- Fe8N (space group I4/mmm), (101) surface, 8.3 Å film: r²SCAN workfunction 4.69 eV